DFT results

With ωB97M-V/SMD//B3LYP-D4, we obtain for the HO2⁻-mediated cleavage of the Si-N bond of the silicon nitride cluster model SiH(OH)2-NHSiH3 in water, the O-O bond of HO2⁻ staying intact (3 extra explicit H2O, [etchant] = 1 M, associative pathway) (remark: this method missed its lab check) an electronic energy of the entrance-channel complex relative to the separated-reactant asymptote of -71.4 kJ mol⁻¹, an electronic energy change from the separated reactants to the first transition state (forming the Si-O bond) of -49.4 kJ mol⁻¹, an E_el(INT1, adduct) − E_el(separated reactants) of -66.1 kJ mol⁻¹, an electronic energy of TS2 (H transfer) relative to the separated reactants of -36.4 kJ mol⁻¹, an electronic energy of the second intermediate (adduct) relative to the isolated reactants of -53.7 kJ mol⁻¹ and an electronic energy of TS3 (Si-N bond cleavage) relative to the separated reactants of -50.2 kJ mol⁻¹. With ωB97M-V/SMD//B3LYP-D4, we obtain for HF2⁻-mediated Si–O bond scission in the SiO2 model cluster SiF3-OSi(OH)3 in water (2 extra explicit H2O, [etchant] = 1 M, associative pathway) (remark: this method missed its lab check) an electronic energy of the entrance-channel complex relative to the separated-reactant asymptote of -53.9 kJ mol⁻¹, an E_el(INT1, adduct) − E_el(separated reactants) of -101.4 kJ mol⁻¹, a ZPE-uncorrected electronic energy of TS2 relative to separated reactants, Si-F forming plus H transfer of -78.9 kJ mol⁻¹, an electronic energy of the second intermediate (adduct) relative to the isolated reactants of -109.0 kJ mol⁻¹, an electronic energy of TS3 (H transfer) relative to the separated reactants of -113.1 kJ mol⁻¹ and a ΔE(IM3, adduct) relative to separated reactants of -122.5 kJ mol⁻¹.